DFT results

We ran r²SCAN with semicore states on an O atom (bonded to 1 In, 1 Ga and 2 Zn at 1.92 to 2.18 Å) in a-InGaZnO4 (sample 8, generated by quenching, no defect introduced) (remark: such values missed their lab check; a learned potential made the glass) and found that its ¹⁷O C_Q is 3.22 MHz.